Computed values

[PBEsol] PuTe2 [P4/nmm], neutral missing plutonium atom (v_Pu), tellurium-rich, 24 atoms/cell: formation energy = 0.3 eV
[r2SCAN] IrCdRbCl6 (11-20) surface [P312], 13.0 Å thick: electron affinity = 5.2 eV
[HISS] ZrRu2SiGe [I4mm]: longitudinal speed of sound in a polycrystal = 6.318 km/s, transverse speed of sound in a polycrystal = 3.329 km/s, elastic Debye temperature = 442.8 K
[PBEsol+DMFT] Hf2Mn3Ge [P63/mmc], (10-10) surface, 8.5 Å film: theoretical band gap = 0.0 eV
[HSE12s] PtTl2Cl6 [Fm-3m]: theoretical smallest direct gap = 3.138 eV
[PBEsol] RbCsBrI [P4/mmm]: lattice constant a = 5.204 Å, lattice constant c = 7.215 Å
[r2SCAN] Ga3AlIrCo3 [Pmmm] (remark: doubtful: the cells may be in different spin or electronic states, so their differences needn't come from the stated change): bulk modulus = 213 GPa
[HSE06] Cu2Ti4O [Fd-3m], substitutional cobalt on the copper site (Co_Cu), substituted fraction x = 1/8: density of states within about 0.4 eV of the Fermi level = 0.326 states/eV per atom, spin polarisation near the Fermi level = -11.05 %, net spin moment of the cell = 10.59 μB, largest spin moment on one atom = 1.735 μB
[LDA] Ga3FeMg2 (10-10) surface [P63/mmc], 13.5 Å thick: work function = 3.7 eV
[AM05] AlCr4W [F-43m], neutral helium at an interstitial site (He_i), 24-atom supercell: density of states within about 0.4 eV of the Fermi level = 0.732 states/eV per atom
[HSE12s+SOC] SnGaBa2As [P21/m]: theoretical band gap = 0.2 eV
[HISS] Al2Cu3Au2, thin (001)-oriented layer, ≈13-Å-thick layer with the outermost Al substituted by Si, indices in the ordered crystal's lattice basis: work function = 5.3 eV
[PBEsol] PbSnRh6 [Cmmm] (remark: doubtful: it relaxed to a cell whose proportions differ from the given one's by over 8%): longitudinal speed of sound in a polycrystal = 5.079 km/s, transverse speed of sound in a polycrystal = 2.532 km/s, elastic Debye temperature = 341.4 K
[PBEsol] PdNb4Ta5 [P4/mmm]: volume = 17 Å³ per atom
[LDA] BiPd5As [P4/mmm], neutral bismuth antisite on the palladium site (Bi_Pd) (11-fold site), 28-atom cell, μi = μi(pure element): formation energy = 2.1 eV
[PBEsol] In6N3PAs2 [P3m1], substitutional magnesium on the indium site (Mg_In) (site 1 of 6), substituted fraction x = 1/18: density of states within about 0.4 eV of the Fermi level = 0.161 states/eV per atom
[r2SCAN] B4P2AsSb [P-4m2], neutral missing arsenic atom (v_As), 32-atom cell, μi = μi(pure element): formation energy = 5.4 eV
[HSE06] InSrBa (110) surface [F-43m], 11.5 Å thick: theoretical band gap = 0.0 eV
[HSE06] Ga2ZnV, thin (100)-oriented layer, thickness ~9 Å, Mo replacing the outermost V atoms (remark: doubtful): work function = 4.4 eV
[MACE-MPA-0+D3(BJ) (machine-learned potential)] ZnCd5Te6 [R3], substitutional chlorine on the tellurium site (Cl_Te) (site 3 of 4), substituted fraction x = 1/12: substitution energy = -0.5 eV
[PBEsol] Sc4S5Se [C2/m] (remark: without LO-TO splitting): highest zone-center phonon frequency = 348 cm⁻¹
[HSE06] IrBaO3 (10-10) surface [P63mc], 14.8 Å thick: work function = 3.4 eV
[PBEsol] Zr3Ti3Ge2Si [P-62m], (10-10) surface, 18.2 Å film: density of states within about 0.2 eV of the Fermi level = 0.788 states/eV per atom
[r2SCAN] Sn8Cu3Au5 [P-3m1], neutral tin antisite on the gold site (Sn_Au) (site 2 of 3), 48-atom supercell: mean outward shift of the defect site's first shell of neighbours = 0.104 Å, largest shift of a host atom = 0.136 Å
[LDA] CrScAs2 (11-20) surface [R-3m], 5.6 Å thick (remark: doubtful: it includes the strain energy of another functional's geometry): surface energy = 1.7 J/m²
[SevenNet-l3i5 (machine-learned potential)] AuPdBa4 (001) surface [C2/c], 12.7 Å thick: surface energy = 0.1 J/m²
[TPSS] Cr8B3C [P422] (remark: doubtful: it includes the strain energy of another functional's geometry): energy of mixing from Cr2B and Cr2C in the I4/mcm structure = -4.453 meV/atom
[r2SCAN] Al2AgAu2Sr [P-3m1]: density of states within about 0.2 eV of the Fermi level = 0.323 states/eV per atom
[r2SCAN+rVV10] MnSbSe2Br [Pnma] (remark: not the ground state): largest spin moment on one atom = 4.553 μB
[r2SCAN] Sc2In3GaN6 [C2/m], neutral In vacancy (site 2 of 2), 36-atom cell: mean outward shift of the defect site's first shell of neighbours = 0.145 Å
[PET-OMat-S (machine-learned potential)] HfScMg [P4/nmm]: elastic constant C44 = 47.21 GPa, Poisson's ratio (Hill average) = 0.287, longitudinal speed of sound in a polycrystal = 4.015 km/s, transverse speed of sound in a polycrystal = 2.195 km/s, elastic Debye temperature = 256.2 K
[PET-OMAD-S+D3(BJ) (machine-learned potential)] VSe2H [R3m]: bulk modulus = 77 GPa